DFT results

Q: What does TM give for VCr5W2 [C2] (remark: doubtful: it includes the strain energy of another functional's geometry)?
A: The formation energy is 0.04 eV/atom.

Q: What does SG4 give for a neutral Si interstitial in La2Ru5Si4 [Fmmm] (33-atom cell, from the pure elements) (remark: doubtful: it includes the strain energy of another functional's geometry)?
A: The formation energy is 1.04 eV.

Task: estimate the DFT (LDA) result for the (001) surface of MgZrRh [Pnma] (8.2 Å film).
Answer: density of states within about 0.2 eV of the Fermi level 0.794 states/eV per atom

Task: estimate the PBEsol+DMFT result for intermetallic FeCu2Ga3 [P4/mmm, tetragonal].
Answer: largest lasting moment of a d shell in the paramagnet 0.249 μB, largest instantaneous moment of a d shell 1.701 μB and mass enhancement of the quasiparticles 1.214